First-principles data

1. clean Ru(0001) surface, H2O adsorbed on a full inhibitor layer of benzenethiol (bound by PhSH → C6H5S* + ½ H2; 1.9 per nm²), lateral cell area: 1.57 nm²: optB88-vdW//r2SCAN+rVV10 (remark: r2SCAN+rVV10 missed its lab check on layers' densities and losses) energy of molecular adsorption, with negative values meaning bound -0.36 eV
2. β-Si3N4(0001) with 6.0 Si-H and 6.0 NH per nm², reaction N-H* + Ru(tmm)(CO)3 → N-Ru(CO)3(tmm·H)* (Ru(tmm)(CO)3 = tricarbonyl(trimethylenemethane)ruthenium), 1.50 nm² cell, gas at 10 Pa: transition-state theory on rev-vdW-DF2//r2SCAN+rVV10 (remark: this method missed its lab check on sticking probabilities; with estimated vibrations) decadic logarithm of the rate coefficient in s⁻¹ for reaction out of the adsorbed state at 250 °C -16.0
3. clean W(110) surface, reaction MoO2Cl2 → MoOCl2* + O* at a full inhibitor layer of butanethiol (bound by BuSH → C4H9S* + ½ H2; 6.1 per nm²), 1.48 nm² supercell, gas pressure 10 Pa: transition-state theory on r2SCAN+rVV10 (remark: not checked against measurements; from a constrained structure, not a true saddle; the adsorbed precursor is ionized, so this holds only at about one per cell; the inhibitors move aside, over an unknown barrier; the top may be a constrained point on the way into the layer; with estimated vibrations) log10 of the net turnover frequency in s⁻¹ at 250 °C, neglecting competing reactions -19.6, log10 of the net turnover frequency in s⁻¹ at 400 °C, neglecting competing reactions -15.3, log10 of the net turnover frequency in s⁻¹ at 550 °C, neglecting competing reactions -12.6
4. amorphous Al2O3 with 7.2 OH per nm², reaction O-H* + MoO2(acac)2 → O-MoO2(acac)* + Hacac (MoO2(acac)2 = bis(acetylacetonato)dioxomolybdenum) at a full inhibitor layer of acetic acid (bound by AcOH + OH* → C2H3O2* + H2O; 5.4 per nm²), 1.11 nm² cell: r2SCAN+rVV10 (remark: not checked against measurements; crowded by its periodic images; one patch of a glass that a learned potential made; the inhibitors move aside, over an unknown barrier; the reference layer relaxed to a lower form; the slab has a lower form) ETS − EIS, with the adsorbed state as initial state (IS) 2.72 eV
5. OH-terminated amorphous HfO2 (6.7 OH nm⁻²), reaction O-H* + ZnEt2 → O-ZnEt* + C2H6 (ZnEt2 = diethylzinc), lateral cell area: 1.19 nm²: r2SCAN+rVV10 (remark: one patch of a glass that a learned potential made) partial charge of the reacting O atom at the transition state from Bader analysis -1.32 e, partial charge of the reacting H atom at the transition state from Bader analysis 0.46 e, partial charge of the reacting Zn atom at the transition state from Bader analysis 0.98 e, partial charge of the reacting C atom at the transition state from Bader analysis -0.38 e
6. bare Mo(110), reaction Mo(CO)6 → Mo(CO)5* + CO* at a full inhibitor layer of (dimethylamino)trimethylsilane (bound by SiMe3(NMe2) → SiC5H14N* + ½ H2; 2.0 per nm²), 1.54 nm² cell, gas at 10 Pa: transition-state theory on optB88-vdW//r2SCAN+rVV10 (remark: not checked against measurements; from a constrained structure, not a true saddle; its electronic state is in doubt; the inhibitors move aside, over an unknown barrier; the rate leaves out the wait in a deeper state, so may be far too fast; the top may be a constrained point on the way into the layer; with estimated vibrations) log10 of the net turnover frequency in s⁻¹ at 150 °C, neglecting competing reactions -7.0, log10 of the net turnover frequency in s⁻¹ at 250 °C, neglecting competing reactions -6.3, log10 of the net turnover frequency in s⁻¹ at 350 °C, neglecting competing reactions -5.8
7. clean TiN(100), reaction C4H10O3P* + H2O → BuPO3H2 + OH* at a full inhibitor layer of butylphosphonic acid (bound by BuPO3H2 → PC4H10O3* + ½ H2; 5.6 per nm²), 1.78 nm² supercell, gas pressure 10 Pa: transition-state theory on rev-vdW-DF2//r2SCAN+rVV10 (remark: r2SCAN+rVV10 missed its lab check on layers' densities and losses; a higher saddle may lie on the way) log10 of the reverse rate constant in s⁻¹ at 250 °C 9.1, log10 of the reactive sticking coefficient at 250 °C -19.5
8. disordered RuO2 layer on Ru(0001), with 3.8 OH per nm² (a model of ruthenium's native oxide), reaction CoCp2 → C10H9Co* + H* (by C-H scission, and then H2O leaves to the gas, taking the surface's OH with it; CoCp2 = bis(cyclopentadienyl)cobalt), 1.57 nm² cell: r2SCAN+rVV10 (remark: not checked against measurements; one patch of a glass that a learned potential made) ΔE, separated reactants → adsorbed products -1.54 eV, reaction energy between isolated reactants and isolated products -1.26 eV, energy of desorption of the volatile product 0.28 eV